Computed values

amorphous InGaZnO4 (cooled at 270 K/ps), O atom (of a hydroxyl; neighbours Zn at 2.03 Å (which has 4 O), Zn at 2.07 Å (4 O), In at 2.33 Å (6 O); H at 0.965 Å; 0.97 Å from the defect) at interstitial H (charge +1; as a hydroxyl; nearest metals Zn at 2.6 Å, Zn at 2.6 Å, Zn at 2.7 Å, In at 2.9 Å and Ga at 3.1 Å) by r2SCAN with a full core hole (remark: such values missed their lab check; a learned potential made the glass) => O K-edge absorption onset shift relative to the same atom without the defect 1.22 eV, O K-edge XAS centroid shift vs. the same atom in the defect-free structure 0.68 eV
amorphous Ga-Zn oxide (Ga:Zn = 2:1), O atom (neighbours Ga at 1.97 Å (which has 4 O), Zn at 1.97 Å (4 O), Zn at 2.10 Å (4 O), Zn at 2.11 Å (4 O); 3.89 Å from the defect) at an O vacancy (charge 0; the missing O was bonded to 3 Ga; nearest metals Ga at 1.6 Å, Ga at 1.7 Å, Zn at 3.4 Å, Zn at 3.4 Å and Ga at 3.5 Å) by r2SCAN with half a core hole (remark: such values missed their lab check; a learned potential made the glass; includes a lasting rearrangement of the glass) => O K-edge absorption onset shift relative to the same atom without the defect -0.16 eV, O K-edge XAS centroid shift vs. the same atom in the defect-free structure -0.48 eV
amorphous phase of In-Ga-Zn-O with 1:4:1 cation stoichiometry, O atom (neighbours Ga at 1.86 Å (which has 4 O), Ga at 1.96 Å (3 O), In at 2.14 Å (6 O); 2.28 Å from the defect) at an O vacancy (charge 0; the missing O was bonded to 3 Ga; nearest metals Ga at 1.2 Å, Ga at 1.7 Å, Ga at 3.0 Å, Zn at 3.1 Å and Ga at 3.5 Å) by r2SCAN with half a core hole (remark: such values missed their lab check; a learned potential made the glass) => O K-edge absorption onset shift relative to the same atom without the defect 0.08 eV, O K-edge XAS centroid shift vs. the same atom in the defect-free structure -0.38 eV